Computed values

Task: estimate the HSE06 result for the (101) surface of Sr2CuO3 [Immm] (ending in Sr over O, from the bulk band edges) (remark: The ionisation energy lies outside the usual range, so it may be wrong).
Answer: EA -0.50 eV

Q: What does r2SCAN+rVV10 give for the (1 0 0) surface of Cs2TlBr5 [Pnma] (outermost layer Cs, subsurface 3 Br, from the bulk band edges)?
A: The EA is 4.60 eV.

Q: What does r2SCAN give for the (0 1 0) surface of NaLa2OsO6 [P21/c] (outermost layer O, subsurface O and La, from the bulk band edges)?
A: The EA is 3.47 eV.

Q: What does HSE06 give for the (1 0 1) surface of ZnBeTe2 [I-42d] (outermost layer a half-occupied layer of Zn, subsurface Te, from the bulk band edges)?
A: The EA is 2.83 eV.

Task: estimate the r2SCAN result for the (010) surface of BaUO4 [Pbcm] (ending in half a plane of O over Ba, from the bulk band edges).
Answer: EA 2.61 eV

Q: What does HSE06 give for the (101) surface of AgInTeSe [I212121] (ending in Ag over Se, from the bulk band edges)?
A: The EA is 4.73 eV.

Q: What does HSE06 give for the (0 1 0) surface of pseudowollastonite (calcium metasilicate) [C2/c] (outermost layer 2 O, subsurface 2 Si, 4 O, 4 Ca, 4 O, 2 Si, 2 O and Ca4Si2O10, from the bulk band edges)?
A: The EA is 0.83 eV.

Task: estimate the r2SCAN result for the (1 1 0) surface of MgTiIrAl [F-43m] (outermost layer MgTiIrAl, subsurface MgTiIrAl, from the bulk band edges).
Answer: EA 3.13 eV

Task: estimate the r2SCAN+U+rVV10 result for the (1 0 0) surface of NH4V(NH3)O(PO4) [P21] (outermost layer H, subsurface H and H, from the bulk band edges).
Answer: EA 2.02 eV

Task: estimate the HSE06 result for the (0 1 1) surface of CaYCuS3 [Cmcm] (outermost layer Cu, subsurface S, from the bulk band edges).
Answer: EA 4.24 eV

Task: estimate the r2SCAN result for the (1 1 0) surface of LaMg2NbN4 [Pmn21] (outermost layer La, subsurface N, from the bulk band edges).
Answer: EA 0.46 eV

Task: estimate the r2SCAN result for the (100) surface of Rb3MnH5 [I4/mcm] (ending in Rb over 2 H, from the bulk band edges).
Answer: EA -0.54 eV

Task: estimate the r2SCAN+U result for the (1 0 -2) surface of Tutton salt Cs2Cr(SO4)2·6H2O (outermost layer 2 H, subsurface O, from the bulk band edges).
Answer: EA 0.96 eV

Task: estimate the HSE06 result for the (1 1 0) surface of Sr2Ru3O8 [C2/m] (outermost layer O, subsurface O and Sr, from the bulk band edges).
Answer: EA 2.84 eV

Task: estimate the HSE06 result for the (1 0 -1) surface of SrMgP3O2N5 [P21/c] (outermost layer P, subsurface 2 N, O, SrMgN, P2O, 2 N, 2 N, P2O, SrMgN, O, 2 N, P, P, 2 N, O, SrMgN and P2O, from the bulk band edges).
Answer: EA 0.77 eV

Q: What does r2SCAN give for the (1-20) surface of Ge7Si9 [P1] (ending in Ge4Si4 over Ge3Si5, from the bulk band edges)?
A: The EA is 4.16 eV.

Q: What does HSE06 give for the (11-20) surface of SnNb(PO4)3 [R3c] (outermost layer 4 O, subsurface P and 2 P, from the bulk band edges)?
A: The EA is 7.10 eV.

Q: What does HSE06 give for the (100) surface of Ba2CaTeO6 [Fm-3m] (ending in CaTeO4 over O, from the bulk band edges)?
A: The EA is 1.09 eV.

Q: What does r2SCAN give for the (1 1 0) surface of alpha-magnesium pyrophosphate (outermost layer O, subsurface 3 O, from the bulk band edges)?
A: The EA is 1.36 eV.

Q: What does HSE06 give for the (1 0 0) surface of Mg3NiO4 [Pm-3m] (outermost layer Mg2O2, subsurface MgNiO2, from the bulk band edges)?
A: The EA is 0.58 eV.

Task: estimate the r2SCAN+U result for the (11-20) surface of LiMnFeF6 [P321] (outermost layer a half-occupied layer of F, subsurface Li, from the bulk band edges).
Answer: EA 4.97 eV

Q: What does r2SCAN+rVV10 give for the (1 1 0) surface of Ba2TeSe5 [Cm] (outermost layer BaSe2, subsurface Te, from the bulk band edges)?
A: The EA is 3.84 eV.

Task: estimate the HSE06 result for the (010) surface of Nd2CoMnO6 [P21/c] (ending in O over O and Nd, from the bulk band edges) (remark: 4f levels left out).
Answer: EA 3.90 eV

Q: What does HSE06 give for the (0 0 1) surface of wurtzite-derived Zn3MoN4 (outermost layer 3 N, subsurface Zn3Mo, from the bulk band edges)?
A: The EA is 3.77 eV.

Q: What does r2SCAN give for the (0001) surface of Sr3(BO3)P [P63/mmc] (outermost layer a half-occupied layer of P, subsurface Sr, from the bulk band edges)?
A: The EA is 2.79 eV.

Q: What does r2SCAN+rVV10 give for the (10-10) surface of Na3Sr3GaP4 [P63mc] (outermost layer Sr, subsurface 2 Na, from the bulk band edges)?
A: The EA is 1.40 eV.

Q: What does r2SCAN give for the (1 0 1) surface of TiGeO4 [I-4m2] (outermost layer O, subsurface Ti, from the bulk band edges)?
A: The EA is 4.55 eV.

Task: estimate the r2SCAN result for the (0 1 0) surface of AgAuP3 [C2/m] (outermost layer a half-occupied layer of Ag, subsurface 2 P, from the bulk band edges).
Answer: EA 3.29 eV

Q: What does r2SCAN give for the (0 0 1) surface of double perovskite strontium copper tungstate (outermost layer O, subsurface 2 Sr, from the bulk band edges)?
A: The EA is 2.79 eV.

Task: estimate the r2SCAN+U result for the (1 0 0) surface of LaMoO4 [Cmcm] (outermost layer a half-occupied layer of LaMoO4, subsurface LaMoO4, from the bulk band edges).
Answer: EA 3.42 eV

Q: What does HSE06 give for the (0 0 1) surface of La3GaOS5 [Pnma] (outermost layer GaS, subsurface S and La, from the bulk band edges)?
A: The EA is 5.04 eV.

Task: estimate the HSE06 result for the (001) surface of Ga2AlAsSe3 [Cm] (ending in half a plane of Ga over Se, from the bulk band edges).
Answer: EA 4.20 eV